First-principles data

| Formula | Symmetry | System | Method | Vertical position with respect to the bulk-terminated step edge (positive upward) [angstrom] | Signed horizontal distance from the ideal, unrelaxed step edge (downhill positive) [angstrom] | Minimum Cu-Al distance [angstrom] |
|---|---|---|---|---|---|---|
| Al | Fm-3m, no. 225 | Cu solute atom at the (111) surface, substitutional Cu in the Al edge row of a close-packed step (type B, triangular microfacet), Cu–Cu spacing 8.5 Å along the step, unreconstructed vicinal (332) with 13.1 Å terraces | GGA-PBEsol | -0.40 | -0.43 | 2.43 |